## rhombohedral Sb$_{2}$Se$_{3}$ [R-3m, no. 166]
SevenNet-l3i5+D3(BJ) (machine-learned potential) results
shear modulus (Hill average): 20.68 GPa
Young's modulus (Hill average): 54.26 GPa
elastic constant C11: 82.13 GPa
elastic constant C12: 34.33 GPa
elastic constant C13: 37.20 GPa
elastic constant C33: 57.04 GPa